First-principles data

DFT-r2SCAN gives In₂Rh₂La₅ (Cmce, no. 64) a DOS at E_F of 0.71 per eV per atom.
DFT-r2SCAN predicts that Sc2Ni3Zn (P63/mmc) has a DOS at E_F of 0.60 per eV per atom.
DFT-r2SCAN gives Al₂Y₃ (P4/mbm, no. 127) a DOS at E_F of 0.79 per eV per atom.
DFT-r2SCAN gives Ir₂Mn (Pnma, no. 62) a DOS at E_F of 0.72 per eV per atom.
DFT-r2SCAN gives RuY₃B₇ (Cmcm, no. 63) a DOS at E_F of 0.22 per eV per atom.
DFT-r2SCAN predicts that SnAl₂Au₄ (R3̄m, no. 166) has a DOS at E_F of 0.25 per eV per atom.
DFT-r2SCAN gives MnPd4Au4 (I4/mmm) a DOS at E_F of 0.34 per eV per atom.
DFT-r2SCAN predicts that AuSc₄AsSe₂ (P2/m, no. 10) has a DOS at E_F of 0.57 per eV per atom.
r²SCAN+rVV10 gives Y6InSi2Se3 (C2/m) a DOS at E_F of 0.34 per eV per atom.
DFT-r2SCAN predicts that Cr₂VGe (Ama2, no. 40) has a DOS at E_F of 0.52 per eV per atom.
DFT-r2SCAN predicts that RuTiSb (Pnma, no. 62) has a DOS at E_F of 0.66 per eV per atom.
DFT-r2SCAN predicts that VNb₄Ge₃ (I4/mcm, no. 140) has a DOS at E_F of 0.34 per eV per atom.
DFT-r2SCAN gives Au₅Pd₂Ca₄ (P2/m, no. 10) a DOS at E_F of 0.29 per eV per atom.
DFT-r2SCAN gives LaMg2GaSi (I4mm) a DOS at E_F of 0.40 per eV per atom.
DFT-r2SCAN predicts that HgSr (Pm3̄m, no. 221) has a DOS at E_F of 0.62 per eV per atom.
DFT-r2SCAN predicts that Ba6Sr2Cu7CoO24 (Pmm2) has a DOS at E_F of 0.35 per eV per atom.
DFT-r2SCAN gives SnRhSr (C2/m, no. 12) a DOS at E_F of 0.41 per eV per atom.
DFT-r2SCAN predicts that Ru₂GdP₂ (I4/mmm, no. 139) has a DOS at E_F of 0.30 per eV per atom.
DFT-r2SCAN gives Ni₂LaCaSb₂ (P6₃/mmc, no. 194) a DOS at E_F of 0.45 per eV per atom.
r²SCAN+rVV10 gives La₄SbTe₃ (Cmmm, no. 65) a DOS at E_F of 0.54 per eV per atom.
DFT-r2SCAN predicts that Ni2RhSe4 (Imma) has a DOS at E_F of 0.48 per eV per atom.
DFT-r2SCAN predicts that GaAg₂Mg (P4/mmm, no. 123) has a DOS at E_F of 0.25 per eV per atom.
DFT-r2SCAN gives AuAg₂Mg (I4̄m2, no. 119) a DOS at E_F of 0.27 per eV per atom.
DFT-r2SCAN predicts that ScMgCu4 (F-43m) has a DOS at E_F of 0.45 per eV per atom.